| Crystal | Space group | System | Theory | Surface energy [J/m2] |
|---|---|---|---|---|
| Ag2BaMg5 (011) surface | Immm | top layer a half layer of Ba, then Mg | r2SCAN | 0.79 |
| AsNa2NbO6 (001) surface | C2/c | top layer a half layer of O, then O, NaOAs, Nb, 2 O, O, 2 Na, O, 2 O, Nb, NaOAs, O, 2 O and O | r2SCAN | 0.77 |
| MnS4ScZn (101) surface | Imma | top layer a half layer of Sc, then Zn | r2SCAN | 0.79 |
| CaO4W (001) surface | P2/c | top layer O, then O | r2SCAN | 0.64 |
| La4Co2Sn5 | C2/m | (10-1) surface, ending in Sn over La | r2SCAN | 0.82 |
| Cd2Mg2Se3Te (30-1) surface | C2 | top layer Cd2Mg2Se3Te, then Cd2Mg2Se3Te | r2SCAN+rVV10 | 0.52 |
| GdNiSb2 | P4/nmm | (101) surface, ending in Sb over NiSb | r2SCAN | 0.80 |
| K2NiO2 (110) surface | I4/mmm | top layer K2NiO2, then K2NiO2 | r2SCAN+U | 0.24 |
| FeNbP (001) surface | Pnma | top layer Fe, then P | r2SCAN | 2.77 |
| D023 Al3Hf (101) surface | - | top layer a half layer of Al, then Al, Al and Hf | r2SCAN | 1.87 |
| SnV3 (010) surface | Cmcm | top layer VSn, then 2 V | r2SCAN | 1.62 |
| Li2SeO4·H2O (20-1) surface | P2_1 | top layer 2 H (out of O2H2), then O (out of O2H2), O, LiO, LiSe, H2O (out of O2H2), 2 O, 2 O (out of O2H2) and LiSe | r2SCAN | 0.35 |
| Cu3K2O12Se4 (01-1) surface | P-1 | top layer O, then Se | r2SCAN | 0.21 |
| CuMnFeS4 | P4122 | (100) surface, ending in half a plane of S over half a plane of Mn, half a plane of S and Cu2MnFeS4 | r2SCAN | 0.80 |
| BaSi2O2N2 | Pbcn | (100) surface, ending in half a plane of Ba over O | r2SCAN | 0.73 |
| InPd6V (101) surface | P4/mmm | top layer a half layer of PdIn, then Pd | r2SCAN | 1.82 |
| Ag3CaLa2 (100) surface | P4/mmm | top layer a half layer of Ag, then CaLa2 | r2SCAN | 0.93 |
| Bi2SeS2 | Immm | (010) surface, ending in Bi2SeS2 over Bi2SeS2 | r2SCAN+rVV10 | 0.33 |
| Ba3O6Ta (111) surface | C2/m | top layer O, then O, O and Ba | r2SCAN | 0.48 |
| GaO3Pr (100) surface | Pnma | top layer 2 O, then Pr | r2SCAN | 1.43 |
| Ge3SiTi4 (100) surface | P2_1/m | top layer 2 Ti, then 2 Ge | r2SCAN | 1.49 |
| Eu2In (001) surface | Pnma | top layer Eu, then In | r2SCAN | 0.69 |
| Y2P4O13 | C2221 | (100) surface, ending in half a plane of O over 2 O | r2SCAN | 0.73 |
| AgInTe2 | I-42d | (110) surface, ending in AgInTe2 over AgInTe2 | r2SCAN+rVV10 | 0.39 |